Computed values

Calculations on the band of the Si-O stretch of OH bonded to Hf and Si (one mode per cell) at the reacting site after the step O-H* + O-Hf(OH)3* → (O)2Hf(OH)2* + H2O (earlier: HfCl4 binds at O-H and loses Cl as HCl, then H2O replaces the grafted group's Cl with OH, releasing HCl (three times)) on amorphous SiO2 with 4.1 OH per nm² (1.5 nm² cell) with rev-vdW-DF2 (remark: such values missed their lab check in r2SCAN+rVV10; one small patch, and a learned potential made the glass; the product may have lower forms) yield a harmonic frequency of 839 cm^-1.

With GGA-PBEsol, we obtain for the band of the rock of NH2 bonded to Si (the higher in wavenumber of 2 such; one mode per cell) at the reacting site after the step N-H* + Hf(NMe2)4 → N-Hf(NMe2)3* + HNMe2 on β-Si₃N₄(101̄0) with NH₂ and NH coverages of 4.5 and 4.5 nm⁻² (cell area 1.3 nm²) (remark: such values missed their lab check in r2SCAN+rVV10; the product may have lower forms) a harmonic frequency of 915 cm^-1.

With rev-vdW-DF2, we obtain for the band of the O-H stretch of OH bonded to Al and Hf (the higher in wavenumber of 2 such; one mode per cell) at the reacting site after the step O-H* + HfCl4 → O-HfCl3* + HCl on α-Al₂O₃(11̄02) (hydroxylated, terminal OH: 4.1 nm⁻², bridging OH: 4.1 nm⁻²) (cell area 1.2 nm²) (remark: such values missed their lab check in r2SCAN+rVV10; the product may have lower forms) a harmonic frequency of 3671 cm^-1.

With GGA-PBEsol, we obtain for the band of the bend of OH bonded to Ga and Hf (the lower in wavenumber of 2 such; one mode per cell) at the reacting site after the step O-HfCl3* + H2O → O-HfCl2(OH)* + HCl (earlier: HfCl4 binds at O-H and loses Cl as HCl) on a-InGaZnO₄ terminated by OH at an areal density of 6.9 nm⁻² (cell area 1.2 nm²) (remark: such values missed their lab check in r2SCAN+rVV10; one small patch, and a learned potential made the glass; other bonds also changed, which the equation doesn't show; the product may have lower forms) a harmonic frequency of 739 cm^-1.